Computed values

At the rev-vdW-DF2 level, Ru(acac)3(ads) on Ru(10-15) at a precoverage of 5.9 O nm⁻² (1.69 nm² cell, acac: acetylacetonate) (remark: the layer rearranges into a higher form than its reference, and a lower one may exist; the search may have missed a lower arrangement of the layer) shows a shortest bond between an Ru atom of the adsorbate and an Ru atom of the surface of 2.64 angstrom, a nearest-neighbour O_ads–Ru_surf distance of 2.05 angstrom, a nearest-neighbour C_ads–Ru_surf distance of 2.21 angstrom, a longest C-C bond length in the adsorbate of 1.51 angstrom, a max. Ru-O bond length (adsorbate) of 2.08 angstrom and a max. C-O bond length (adsorbate) of 1.37 angstrom.

At the PBEsol on rescaled r2SCAN geometries level, a freestanding 2.94 nm thick membrane with (11-20) surface orientation, made of hexagonal TaN (P-6m2, #187) (20-monolayer film, J ∥ [1-100], 300 K) (remark: not checked against measurements) shows a ballistic conductance per unit width at E − EF = -0.2 eV of 5.11 G₀/nm, a ballistic conductance per unit width at E − EF = -0.1 eV of 4.65 G₀/nm, a ballistic conductance per unit width at E − EF = +0.1 eV of 4.38 G₀/nm and a ballistic conductance per unit width at E − EF = +0.2 eV of 4.89 G₀/nm.

At the HSE06 level, H interstitial near Si3N4 on both polar faces of GaN (GaN side of interface 1 ((0001) Ga face, adjoining Si3N4), distance 2.3 Å, bonded neighbors 1 N for charge +1 and 2 Ga for charge -1) (remark: one site in one model; this method missed its lab check) shows an isotropic H-1 hyperfine coupling constant of the atom with the largest spin density, charge state 0 of 1162.3 MHz.

At the r2SCAN+rVV10 level, a Cl atom (bonded to B, and to Zr of the surface; one of 2 alike) of intact adsorbed BCl3 on bare monoclinic ZrO2(-111) (coverage 0.75 per nm²) shows a d(Cl–B) of 2.01 angstrom, a Cl–Zr bond length to the surface of 2.75 angstrom and a height relative to the topmost heavy atom of the surface before adsorption of 1.3 angstrom.